Computed values

With HSE06, we obtain for SrNiPdSi in P63mc (remark: doubtful: it includes the strain energy of another functional's geometry) a ΔE relative to R3m of -1.99 meV atom⁻¹.
Calculations on InN in F-43m with HSE06 (remark: doubtful: it includes the strain energy of another functional's geometry) yield a ΔE relative to R3m of 6.36 meV atom⁻¹.
Calculations on 4H-SiC (started as P63mc (form 2)) with MEAM (force field) yield a ΔE relative to R3m of 0.97 meV atom⁻¹.
With SevenNet-l3i5 (machine-learned potential), we obtain for CaInI3 in Cmcm (remark: doubtful: it includes the strain energy of another functional's geometry) a ΔE relative to R3m of -36.47 meV atom⁻¹.
Calculations on HgS in P4_2/mnm with LDA (remark: doubtful: it includes the strain energy of another functional's geometry) yield a ΔE relative to R3m of 34.05 meV atom⁻¹.
Calculations on GaSCl in P3m1 with RPA@r2SCAN yield a ΔE relative to R3m of 1.21 meV atom⁻¹.
Calculations on AgBiTe2 in R-3m (started as R-3m) with vdW-DF3-opt2 (remark: doubtful: it includes the strain energy of another functional's geometry) yield a ΔE relative to R3m of -181.9 meV atom⁻¹.